crystal, symmetry, system, functional, result, observed
Rb4Zn3F10, I4/mmm, -, r2SCAN+rVV10, density 4.83 g/cm³; energy above competing phases 0 meV/atom; cohesive energy 3.89 eV/atom, -
Ti2MoIr(2 2 1), Fm-3m, -, LDA, surface energy 3.16 J/m², -
CrCoB3, Cmcm, -, r2SCAN, shear modulus 187 GPa; Young's modulus 453 GPa, -
BaTm2O4, Cmcm, -, r2SCAN, energy of formation -3.63 eV per atom, -
Ag2HgGeSeS3, Cm, -, HSE06, calculated least direct gap 1.04 eV, -
SrLa7Cu4Sn4O24, Pm, -, r2SCAN, mass that the first step gives off as O2 0.4 %, -
SrY2Si3O10, P-1, "(010) surface, atoms: as cut", band alignment in G0W0 (on r2SCAN's bands), ionisation energy by G0W0 8.09 eV; electron affinity by G0W0 0.04 eV, -
Zn3As2, P42/nmc, -, r2SCAN, calculated band gap 0.23 eV, Zn3As2 (α): band gap = 0.93 eV (298 K)
Cu3WO6(1 1 0), Pa-3, -, r2SCAN, surface energy 0.67 J/m², -
NaCuSn3, I4mm, -, r2SCAN, volume 25.1 Å³ per atom, -
ordered RbTe0.5S0.5, Pnma, -, r2SCAN+rVV10, shear modulus 11 GPa; Young's modulus 28 GPa, -
Ga2SiTe, I-42d, -, r2SCANh, volume 25.7 Å³ per atom, -
Ta2WSn(2 1 1), P4_2/mmc, -, r2SCAN, work function 4.11 eV, -
Cd2BeO3, Cmc2_1, -, r2SCAN, shear modulus 42 GPa; Young's modulus 115 GPa, -
Pd16B3, C2/c, (001) surface, RPBE, adsorption energy of whole O2 in RPBE -0.58 eV, -
Mn2Fe3(2 0 -1), C2/c, -, r2SCAN, adsorption energy of whole NH3 in r2SCAN -0.89 eV, -